compound & symmetry & case & method & a [angstrom] & c [angstrom] & average distance from the dopant site to its 6 nearest neighbors [angstrom] & ΔV_atom/V_atom [%] \\
\hline
chromia & No. 167 & tin-on-chromium substitution (Sn_{Cr}), 1/16 substitution & DFT (r2SCAN) & 5.001 & 13.74 & 2.064 & 2.486 \\